Computed values

We ran ωB97M-V/SMD//B3LYP-D4 with no outer waters on the aqueous conversion of [Pt(C6H5N3)(OH)4(H2O)] (octahedral, singlet, ligand bound by 1 ring N, protonated at ring N) to [Pt(C6H4N3)(OH)3(H2O)2] (octahedral, singlet, ligand bound by 1 ring N) (balanced by liquid water; ligand, in any protonation state: benzotriazole) (remark: not checked against measurements) and found that its change in standard Gibbs free energy at 25 °C is 4.7 kJ mol⁻¹. We ran HSE on the point defect F_i in alpha-quartz germania (in the lowest-energy configuration along its migration path) (remark: a rival form or path lies close; not checked against measurements) and found that its lowest eigenvalue of the elastic dipole tensor in charge state +1, with the Fermi level at the VBM (positive for lattice expansion) is 0.7 eV, its median eigenvalue of P_ij for q = +1 and E_F = E_v (positive = lattice expansion) is 1.8 eV and its largest principal elastic dipole component, q = +1, Fermi level referenced to and set at the VBM (positive sign for lattice dilation) is 3.1 eV. We ran r²SCAN-D4//ωB97X-D3(BJ) on the gas-phase dissociation AsMe2(NiPr2) → AsMe2 + NiPr2 (remark: not checked against measurements) and found that its bond dissociation energy D_0 is 2.06 eV. When the reaction AsH2C(CH3)3(g) → AsHC(CH3)3* + H* (dissociative adsorption; AsHC(CH3)3 goes to the Ga atom and H to the P atom) at the two atoms of one dimer (bare Ga and bare P) on clean GaP(001)-2×4 with mixed dimers (2.36 nm² cell) is calculated with transition-state theory on HSE06-D3(BJ)//r²SCAN+rVV10 (remark: r2SCAN+rVV10 missed its lab check on barriers), the log10(k_f/s⁻¹) at 400 °C starting from the adsorbed pre-reaction complex is 6.4, the log10(k_f/s⁻¹) at 550 °C starting from the adsorbed pre-reaction complex is 7.6 and the log10(k_f/s⁻¹) at 700 °C starting from the adsorbed pre-reaction complex is 8.4. We ran PBEsol at r²SCAN's lattice on the Mg_Si-P_Si associate in 4H-silicon carbide (space group No. 186) (4H polytype, charge 0, C1 symmetry, atom: the defect's P, with 4 C as neighbours) and found that its Einstein wavenumber ν̃_E in the stiffest direction with the remaining atoms held fixed is 552 1/cm. When the V_Hf-V_O associate in m-hafnia (O sublattice position coordinated by 3 Hf atoms, mean separation 2.08 Å, total spin magnetization 0 μB (charge state -2), 1 μB (charge state -3), metastable state of the -2 defect) is calculated with r²SCAN (remark: the host also self-traps holes; such energies were too low in their lab check), the vertical emission energy for radiative capture of a hole by the defect in charge state -3 is 3.00 eV. We ran HISS on the Si-Si + O complex at a regular bond near the SiO2/Si(001) interface (0.2 Å from interface 2 on the amorphous SiO2 side) (remark: one site in one model; one charge is only metastable; the same calculation in HSE06 missed its lab check) and found that its 0/-2 trap level above the silicon valence band edge is 3.20 eV. We ran B2GP-PLYP-D3(BJ)//ωB97X-D3(BJ) on the gas-phase dissociative electron attachment e⁻ + Sc(NEtMe)2(OH) → Sc(NEtMe)(OH) + NEtMe⁻ (remark: not checked against measurements) and found that its thermochemical onset at 0 K is 3.21 eV.